DFT results

## Hf4CuZn3(110) slab in #123, 4.6 Å film
r2SCAN results
surface energy: 1.9 J/m²

## Hg2STe in I-42d, (110) surface, 8.8 Å film
HSE06 results
remark: doubtful: it includes the strain energy of another functional's geometry
surface energy: 0.1 J/m²